Computed values

LAK with a full core hole on r2SCAN geometries predicts that an O atom (neighbours Zn at 1.87 Å (which has 3 O), Zn at 1.96 Å (4 O), Zn at 1.97 Å (5 O), In at 2.26 Å (5 O); 2.96 Å from the defect) at an O vacancy (charge +2; the missing O was bonded to 1 Ga and 2 Zn; nearest metals Zn at 2.4 Å, Zn at 2.5 Å, Ga at 3.0 Å, Zn at 3.1 Å and Ga at 3.3 Å) in amorphous In-Ga-Zn-O (In:Ga:Zn = 1:1:2) (remark: such values missed their lab check; a learned potential made the glass) has an O K-edge absorption onset shift relative to the same atom without the defect of -0.66 eV and an O K-edge absorption centroid shift relative to the same atom without the defect of 0.11 eV. r2SCAN with half a core hole predicts that an O atom (of a hydroxyl; neighbours Ga at 1.83 Å (which has 4 O), In at 2.18 Å (5 O); H at 0.986 Å; 0.99 Å from the defect) at interstitial H (charge +1; as a hydroxyl; nearest metals Ga at 2.3 Å, Ga at 2.5 Å, Zn at 2.6 Å, In at 2.7 Å and Zn at 3.2 Å) in amorphous In-Ga-Zn oxide (In:Ga:Zn = 2:2:1) (remark: such values missed their lab check; a learned potential made the glass) has an O K-edge absorption onset shift relative to the same atom without the defect of 1.17 eV and an O K-edge absorption centroid shift relative to the same atom without the defect of 1.16 eV. LAK with a full core hole on r2SCAN geometries predicts that an O atom (neighbours Ga at 1.87 Å (which has 4 O), Zn at 2.08 Å (4 O), In at 2.18 Å (6 O), In at 2.40 Å (6 O); 2.6 Å from the defect) at an O vacancy (charge +2; the missing O was bonded to 1 In and 2 Ga; nearest metals In at 2.4 Å, Ga at 2.4 Å, Zn at 2.7 Å, Zn at 2.8 Å and Zn at 3.0 Å) in amorphous In-Ga-Zn-O (In:Ga:Zn = 1:2:1) (remark: such values missed their lab check; a learned potential made the glass) has an O K-edge absorption onset shift relative to the same atom without the defect of -0.26 eV and an O K-edge absorption centroid shift relative to the same atom without the defect of -0.32 eV. r2SCAN with a full core hole predicts that an O atom (of a hydroxyl; neighbours Ga at 1.89 Å (which has 4 O), In at 2.16 Å (5 O), In at 2.61 Å (6 O); H at 1.040 Å; 1.04 Å from the defect) at interstitial H (charge +1; as a hydroxyl; nearest metals Ga at 2.4 Å, Ga at 2.7 Å, In at 2.8 Å, In at 2.8 Å and In at 2.8 Å) in amorphous In-Ga oxide (In:Ga = 1:1) (remark: such values missed their lab check; a learned potential made the glass) has an O K-edge absorption onset shift relative to the same atom without the defect of 1.65 eV and an O K-edge absorption centroid shift relative to the same atom without the defect of 1.22 eV. LAK with a full core hole on r2SCAN geometries predicts that an O atom (neighbours Zn at 2.03 Å (which has 4 O), In at 2.10 Å (5 O), Zn at 2.17 Å (5 O), In at 2.17 Å (6 O); 3.36 Å from the defect) at an O vacancy (charge 0; the missing O was bonded to 2 In and 2 Zn; nearest metals Zn at 1.4 Å, In at 1.8 Å, Zn at 1.9 Å, In at 2.5 Å and In at 3.5 Å) in amorphous In-Ga-Zn oxide (In:Ga:Zn = 2:1:3) (remark: such values missed their lab check; a learned potential made the glass) has an O K-edge absorption onset shift relative to the same atom without the defect of -0.41 eV and an O K-edge absorption centroid shift relative to the same atom without the defect of 0.12 eV. LAK with a full core hole on r2SCAN geometries predicts that an O atom (of a hydroxyl; neighbours In at 2.07 Å (which has 6 O), In at 2.17 Å (5 O); H at 0.979 Å; 0.98 Å from the defect) at interstitial H (charge +1; as a hydroxyl; nearest metals In at 2.5 Å, In at 2.5 Å, In at 2.7 Å, Zn at 3.0 Å and In at 3.3 Å) in amorphous In-Ga-Zn-O (In:Ga:Zn = 2:1:2) (remark: such values missed their lab check; a learned potential made the glass) has an O K-edge absorption onset shift relative to the same atom without the defect of 1.89 eV and an O K-edge absorption centroid shift relative to the same atom without the defect of 0.95 eV. r2SCAN with half a core hole predicts that an O atom (neighbours Ga at 1.82 Å (which has 4 O), In at 2.10 Å (4 O), In at 2.14 Å (5 O); 2.39 Å from the defect) at an O vacancy (charge 0; the missing O was bonded to 2 In and 1 Ga; nearest metals Ga at 1.6 Å, In at 1.8 Å, In at 2.5 Å, In at 3.3 Å and In at 3.5 Å) in amorphous In-Ga-Zn oxide (In:Ga:Zn = 4:1:1) (remark: such values missed their lab check; a learned potential made the glass) has an O K-edge absorption onset shift relative to the same atom without the defect of -0.40 eV and an O K-edge absorption centroid shift relative to the same atom without the defect of -0.34 eV. r2SCAN with a full core hole predicts that an O atom (neighbours Ga at 1.88 Å (which has 5 O), Ga at 2.02 Å (6 O), In at 2.17 Å (6 O), In at 2.33 Å (6 O); 2.68 Å from the defect) at an O vacancy (charge +2; the missing O was bonded to 1 In and 2 Ga; nearest metals Ga at 2.1 Å, In at 2.1 Å, Ga at 2.2 Å, Ga at 2.6 Å and Ga at 3.4 Å) in amorphous indium-gallium oxide (1:2 In:Ga) (remark: such values missed their lab check; a learned potential made the glass; includes a lasting rearrangement of the glass) has an O K-edge absorption onset shift relative to the same atom without the defect of 0.03 eV and an O K-edge absorption centroid shift relative to the same atom without the defect of -0.35 eV.